{"compound": "cubic Ga₃AlN₄", "space_group": "P-43m", "system": "-0.8% biaxial strain in the (001) plane", "method": "GFN1-xTB (tight binding)", "volume [Å^3/atom]": 12.6}